First-principles data

r²SCAN gives CoPd3 (space group P4/nmm) a compression modulus of 185 GPa.
PET-OMat-S (machine-learned potential) predicts that Hf2GaSi2 (space group Immm) has a compression modulus of 127 GPa.
PBEsol predicts that In2AgAsSe2 (space group I-4m2) has a compression modulus of 54 GPa.
MACE-MPA-0 (machine-learned potential) predicts that Al3CuP2S2 (space group P-4m2) (on the lattice of CuAl3P2Se2) has a compression modulus of 57 GPa.
MACE-MPA-0 (machine-learned potential) predicts that Al2HgAgO4 (space group P-6m2) has a compression modulus of 113 GPa.
MACE-MPA-0 (machine-learned potential) gives Sn7Te (space group Fm-3m) a compression modulus of 48 GPa.
PBEsol predicts that In4Ga2AsSb5 (space group Pmm2) has a compression modulus of 47 GPa.
HSE06 gives AlCu2Ta (space group P4/mmm) a compression modulus of 154 GPa.
SevenNet-l3i5+D3(BJ) (machine-learned potential) gives CIN (space group Pmmn) (remark: doubtful: it relaxed to a cell whose proportions differ from the given one's by over 8%) a compression modulus of 23 GPa.
PBEsol gives AlKTe2 (space group I4/mcm) a compression modulus of 21 GPa.
MACE-MPA-0 (machine-learned potential) predicts that HgPtF6 (space group R-3) has a compression modulus of 31 GPa.
HSE06 predicts that Ni3Al (space group I4/mmm) has a compression modulus of 193 GPa. As measured, Ni3Al (Pm-3m) has a bulk modulus of 170 GPa.